Crystal & Space group & System & Method & Surface energy γ [J/m^2] \\
\hline
Zr$_{12}$O$_{23}$ & No. 1 & (2 0 $\bar{1}$) surface plane & r2SCAN & 1.16 \\